An O atom (bonded to 1 In and 2 Ga; 3.73 Å from the defect) at an O vacancy holding one H (charge -1; as H on metal; the missing O was bonded to 2 In and 2 Ga; nearest metals In at 1.5 Å, Zn at 1.7 Å, In at 2.3 Å, Ga at 2.8 Å and Ga at 3.7 Å) in amorphous In-Ga-Zn oxide (In:Ga:Zn = 4:2:3) was studied in DFT (r2SCAN) (remark: not checked against measurements; a learned potential made the glass; metals trap two of the electrons, and in HSE06 such forms are almost never as stable as charge +1; without the cell's charged background, about 0.2 eV higher per unit of positive charge; with the core hole its sign may differ), where its O 1s BE shift (initial state only) vs. mean O BE of the defect-free film equals -0.54 eV and its O 1s binding energy shift in the initial-state approximation, relative to the same atom without the defect equals -0.14 eV. dissociative attachment (e + Zn(OH) → OH⁻ + Zn, gas phase) was studied in B2GP-PLYP-D3(BJ)//ωB97X-D3(BJ) (remark: not checked against measurements), where its minimum energy thermochemically required for the reaction at 0 K equals 0.06 eV. the Σ3 (11 11 -1)/(115)[1-10] asymmetric tilt grain boundary in fcc Cu was studied in r2SCAN + Landauer transport (remark: this method missed its lab check), where its resistance–area product (RA) equals 0.105 fΩ m², its mean reflection coefficient for electrons arriving from the (11 11 -1) grain equals 12.4 %, its mean reflection coefficient for electrons arriving from the (115) grain equals 9.05 % and its Landauer G/A equals 1.027 ×10¹⁵ S/m². an intermediate structure in the gas-phase conversion of Ru(CH2CHCHCH2)(CO)2 and SiH2Cl2 into RuH(CH2CHCHCH2)(SiHCl2)(CO)2 by oxidative addition (singlet, with both the reactant and the product bonds) was studied in ωB97X-D3(BJ), where its scissile Si–H bond distance equals 1.96 Å, its Mayer bond order of the Si–H bond broken in the reaction equals 0.28, its r(Ru–Si) for the bond made in the reaction equals 2.35 Å, its Ru–Si Mayer BO (bond made in the reaction) equals 0.80, its r(Ru–H) for the bond made in the reaction equals 1.63 Å and its Ru–H Mayer BO (bond made in the reaction) equals 0.61. Within PBEsol on HSE06 geometries, a substitutional Fe impurity at the Sn site in tetragonal rutile tin dioxide (charge -1, spin 5/2, about D2h symmetry, nucleus: Sn with 6 O at 2.05 to 2.07 Å, 4.76 Å from the atom with the most spin, mean of 4 alike) is found to have a spin-up minus spin-down electron count in the atom's Voronoi cell of 0.000 electrons. Within r2SCAN+rVV10, a shorted capacitor of tetragonal (P4mm) PbTiO3 (001) between RuO2-ended SrRuO3(001) electrodes (17 cation planes thick, ending in PbO, cubic perovskite SrRuO3 strained to fit the film, abrupt single-domain model, with Ba in place of all the outermost cations at its top interface, polarized away from the top interface, at the interface that the polarization points toward) (remark: not checked against measurements) is found to have an interface distance d from the film's terminal cations to the electrode's first atomic layer of 1.76 Å, a buckling of the interfacial electrode plane of 0.10 Å, a Bader charge summed over the near half of the electrode, per interface area of -2.62 e/nm², an average atoms-in-molecules (AIM) charge q(O) of the film's outermost oxygen of -1.17 e and a greatest out-of-plane protrusion of the film's O atoms past its interfacial cation layer of -0.27 Å. Within ωB97M-V/SMD//B3LYP-D4 with no outer waters, aqueous [MnF(H2O)5]²⁺ (octahedral, quintet) is found to have a Wiberg bond order of the Mn–F bond of 0.66, a minimum Mn–water Wiberg bond order of 0.21 and a max Wiberg BO for Mn–aqua bonds of 0.33. Bis(ethylcyclopentadienyl)ruthenium adsorbed on a full inhibitor layer of butanethiol (bound by BuSH + OH* → C4H9S* + H2O; 3.1 per nm²), less one molecule per cell, on amorphous Ta2O5 with 4.7×10¹⁴ OH/cm² (1.27 nm² surface unit cell) was studied in r2SCAN+rVV10 (remark: one patch of a glass that a learned potential made; the slab has a lower form), where its shortest Ru–H distance between the molecule and the surface (Ru in the molecule, H in the surface) equals 2.56 Å, its z-position of the precursor Ru relative to the top heavy atom of the undisturbed layer equals -2.0 Å and its net Bader charge of the adsorbed molecule equals 0.05 e. An O atom (bonded to 1 In and 3 Zn; 2.87 Å from the defect) at interstitial H (charge -1; as H on metal; nearest metals Zn at 1.6 Å, Zn at 1.8 Å, Zn at 1.8 Å, Zn at 2.5 Å and Zn at 3.3 Å) in amorphous In-Zn oxide (In:Zn = 1:3) was studied in LAK on r2SCAN geometries (remark: such values missed their lab check; a learned potential made the glass; usually not the lowest form at this charge), where its oxygen-17 quadrupolar coupling C_Q equals 3.08 MHz. Within r2SCAN on HSE06 geometries, a vacancy on the Si sublattice in 3C-silicon carbide (3C polytype, charge -1, spin 3/2, about Td symmetry, nucleus: Si with 4 C at 1.88 to 1.89 Å, 4.65 Å from the atom with the most spin, mean of 12 alike) (remark: the isotropic part lacks core polarization) is found to have a Fermi-contact hyperfine coupling a for silicon-29 of -1.40 MHz and an anisotropic part b of the silicon-29 hyperfine interaction (where A∥ = a + 2b) of -0.32 MHz. Within rev-vdW-DF2 with HSE06 band edges, a substitutional As impurity at the Y site in rhombohedral yttrium oxyfluoride (R-3m) (chemical potentials referenced to the elemental phases) (remark: not checked against measurements) is found to have a formation energy with the Fermi level at midgap of 7.27 eV and a thermodynamically stable charge state at EF = E_VBM + Eg/2 of 0.00 e. Within DFT (PBEsol), Li-B co-doped wurtzite ZnO with 25% Li and 25% B on the cation sites (fully relaxed, single Zn24Li12B12O48 SQS) (remark: not checked against measurements) is found to have a unit-cell parameter a of 3.070 Å and a unit-cell edge c of 4.960 Å. An O atom (neighbours Ga at 1.80 Å (which has 4 O), In at 2.15 Å (6 O), In at 2.19 Å (6 O)) in a-In–Ga–Zn–O with cation ratio In:Ga:Zn = 5:1:3 (defect-free, melt-quenched sample 1, broadened by 1 eV, energy scale aligned to the experimental peak of ZnO) was studied in r2SCAN with a full core hole (remark: such values missed their lab check; a learned potential made the glass), where its O K-edge absorption onset at a cross section of 0.25 Mb equals 532.12 eV, its absorption-weighted mean photon energy ⟨E⟩ at the O K edge from 528 to 548 eV equals 538.16 eV, its energy position of peak 1 of 2 in the O K-edge X-ray absorption near-edge structure equals 534.0 eV and its O K-edge NEXAFS peak energy (2nd peak out of 2) equals 537.3 eV. The reaction [C5H7O2]* + AlMe2(OiPr) → Me* + [C5H7O2]AlMe(OiPr)* (AlMe2(OiPr) = isopropoxodimethylaluminium) at a full inhibitor layer of acetylacetone (enol) (bound by Hacac + OH* → C5H7O2* + H2O; 3.6 per nm²), less one molecule per cell, on amorphous Al2O3 with 7.2×10¹⁴ OH/cm² (1.11 nm² surface unit cell) was studied in HSE06-D3(BJ)//r2SCAN+rVV10 (remark: not checked against measurements; a higher saddle may lie on the way; one patch of a glass that a learned potential made; the slab has a lower form), where its energy of the transition state with respect to the separated reactants equals -0.02 eV and its activation barrier relative to the adsorbed state equals 1.33 eV. Within rev-vdW-DF2, SiH3N(CH3)2 adsorbed on Ni/Si-terminated NiSi(111) (remark: this method missed its lab check on binding energies; some starts fell apart, so it may be short-lived) is found to have a G_ads (harmonic), 10 Pa, 200 °C of 0.21 eV, a G_ads (harmonic), 10 Pa, 300 °C of 0.49 eV and a G_ads (harmonic), 10 Pa, 400 °C of 0.77 eV. Within PBEsol on r2SCAN geometries, the (0001) intrinsic stacking fault with ...ABABCACA... stacking in gallium nitride (P6_3mc) (2% biaxial compressive strain in the plane) (remark: not checked against measurements) is found to have a fault energy per unit area of 39.7 mJ/m². An O atom (neighbours Ga at 1.78 Å (which has 4 O), In at 1.98 Å (4 O); 3.89 Å from the defect) at an O vacancy (charge +2; the missing O was bonded to 3 In and 1 Zn; nearest metals In at 2.2 Å, In at 2.4 Å, In at 2.8 Å, In at 3.3 Å and Zn at 3.5 Å) in a-InGaZnO4 (low density, 5.53 g/cc) was studied in LAK ΔSCF on r2SCAN geometries (remark: not checked against measurements; a learned potential made the glass; includes a lasting rearrangement of the glass; without the cell's charged background, about 0.2 eV higher per unit of positive charge), where its O 1s chemical shift in binding energy, referenced to the average of all O sites in the defect-free film equals -0.72 eV. Within RPBE//rev-vdW-DF2, the surface reaction Ta(NH3)Cl(a) → Ta(NH3)(a) + Cl(a) on the N termination of ε-TaN(10-11) (remark: this method puts whole depositions too far uphill) is found to have a reaction energy with each species adsorbed separately of 0.27 eV. The reaction O-H* + Ru(tmm)(CO)3 → O-Ru(CO)3(tmm·H)* (Ru(tmm)(CO)3 = tricarbonyl(trimethylenemethane)ruthenium) at a full inhibitor layer of butyltrihydroxysilane (bound by Si(nBu)(OH)3 + H* → SiC4H11O2* + H2O; 2.8 per nm²) on amorphous SiO2 with 4.1×10¹⁴ OH/cm² (1.45 nm² surface unit cell) was studied in r2SCAN+rVV10 (remark: not checked against measurements; one patch of a glass that a learned potential made; the slab has a lower form), where its E(adsorbed products) − E(separated reactants) equals -0.27 eV. a single Ag adatom on a MoS2 monolayer (before reaction with the surface) was studied in rev-vdW-DF2 (remark: the same calculation in r2SCAN+rVV10 missed its lab check), where its adsorption energy relative to the isolated gas-phase atom (positive = exothermic) equals 0.71 eV. Within r2SCAN+rVV10, a slab model of the cubic ZrO2 (100) surface (Fm-3m, free-standing, 4 cation layers) (without adsorbed species) (remark: not checked against measurements; the film left that phase as it relaxed, and what it became depends on the search) is found to have an average bond length of 2-fold coordinated surface O of 2.03 Å, an average Bader charge on surface O atoms bonded to 2 cations of -1.27 e, an average bond length of 4-fold coordinated surface O of 2.26 Å and an average Bader charge on surface O atoms bonded to 4 cations of -1.34 e. Within DFT (r2SCAN), the γ-line for a rigid shift of 1/2[1-10] on the (111) plane of zinc sulfide (F-43m) (on the shuffle plane) (remark: not checked against measurements) is found to have an unstable SFE with both in-plane and out-of-plane relaxation of 854 mJ/m² and a fractional slip displacement at the energy maximum, with lateral as well as normal relaxation of 0.5. Within r2SCAN on r2SCAN+rVV10 geometries, a surface Ir atom (bonded to 9 Ir, and to N of the adsorbate; 0.1 Å above the adsorbate-free surface's top heavy atom; one of 3 alike) beside reacted Sn(NMe2)4 (split into C6H18N3Sn (on Ir) and C2H6N (on Ir)) on bare Ir(111) (coverage 0.98 per nm²) (remark: other products may be lower) is found to have a Bader charge on Ir in the ground state of 0.09 e, a Q_Bader of Ir (final state, incl. core-hole charge) of -0.07 e and a range of initial-state Ir 4f7/2 core-level shifts among like atoms (max − min) of 0.37 eV. Within harmonic transition-state theory on RPBE//rev-vdW-DF2, RuF* → Ru* + F* on O-precovered Ru(0001) (11.8 O/nm²) (1.02 nm² surface supercell) is found to have a log10 kf(200 °C) in s⁻¹ of -1.5, a log10 kf(300 °C) in s⁻¹ of 1.0 and a log10 kf(400 °C) in s⁻¹ of 2.8. Within r2SCAN with HSE06 band edges, H on N's site in YAl3N4 (Cm) (an ordered alloy, on the 2a site with 2 Al + 2 Y neighbours at a mean 1.99 Å) (remark: such peaks were too low in GaN) is found to have an emission peak energy for radiative hole capture in charge state +1 of 1.07 eV. La-for-Al substitution in the TiN(001)/a-Al2O3/TiN(001) stack (3.0 Å from the outermost electrode plane at interface 1, site bonded to 4 O, 8.6×10¹³ cm⁻²) was studied in DFT (PBEsol) (remark: one site in one model), where its Bader electrons gained by the electrode from the defect equals -0.01 and its Q_Bader(La) equals 2.03 e. the NO overlayer on ZrSi2(021) (Si termination, c < a < b) (0.92 nm² surface supercell) was studied in optB88-vdW//rev-vdW-DF2 (remark: not checked against measurements; the surface itself rearranges), where its mean energy of adsorption per adsorbed species at 1.1 nm⁻² (more negative = stronger binding, zero = unbound) equals -2.97 eV, its mean energy of adsorption per adsorbed species at 8.7 nm⁻² (more negative = stronger binding, zero = unbound) equals -2.58 eV and its mean energy of adsorption per adsorbed species at 9.8 nm⁻² (more negative = stronger binding, zero = unbound) equals -2.48 eV. Within B2GP-PLYP-D3(BJ)//ωB97X-D3(BJ), gaseous AlCl3(PH3) (name: trichloro(phosphine)aluminium) (remark: not checked against measurements) is found to have an ionization energy without geometry relaxation of 10.88 eV, an adiabatic EA of 0.62 eV and a vertical electron detachment energy of the anion of 1.99 eV. B at a vacancy trap on the Co sublattice of cobalt aluminide (Pm-3m) (B coordinated by 8 Al and 6 Co) was studied in r2SCAN+rVV10 on rescaled r2SCAN geometries (remark: not checked against measurements; run without spin, though r2SCAN would give the crystal moments), where its Eb of interstitial B to the vacancy (no ZPE, Eb > 0 for attraction) equals 1.56 eV and its B–vacancy binding energy (relative to interstitial B, positive for attraction, with r2SCAN ZPE correction) equals 1.65 eV. Within PBE0-D3(BJ)//ωB97X-D3(BJ), the gas-phase dissociative ionization e⁻ + ScCp3 → ScCp2⁺ + Cp + 2 e⁻ (remark: not checked against measurements) is found to have a minimum energy thermochemically required for the reaction at 0 K of 8.07 eV. Within r2SCAN+rVV10, a wurtzite Al0.75Sc0.25N(0001) capacitor with short-circuited W(110) electrodes (8 cation planes thick, ordered alloy with zigzag chains of the rarer cation, bcc W strained to fit the film, abrupt single-domain model, at the interface that the polarization points toward) (remark: not checked against measurements; the electrode is strained by up to 6.7%) is found to have an interface distance d from the film's terminal cations to the electrode's first atomic layer of 2.64 Å, a buckling of the interfacial electrode plane of 0.41 Å, a Bader charge summed over the near half of the electrode, per interface area of -4.21 e/nm², an average atoms-in-molecules (AIM) charge q(N) of the film's outermost nitrogen of -2.25 e and a greatest out-of-plane protrusion of the film's N atoms past its interfacial cation layer of -0.23 Å. interstitial O in amorphous In-Ga-Zn oxide (In:Ga:Zn = 2:1:3) (at a site where it rests at charge 0 as a peroxide ion, with O bonded to Zn at 2.01 Å, Zn at 2.01 Å, Zn at 2.05 Å, and O bonded to Zn at 1.92 Å, In at 2.20 Å, Fermi level at the conduction band minimum, against ½O2) was studied in hybrid DFT (HSE06) (remark: a learned potential made the glass; not checked against measurements, and a related check on crystals missed; one site in one model), where its formation energy of the defect in the 0 charge state equals 0.76 eV and its formation energy of the defect in the -2 charge state equals -0.96 eV.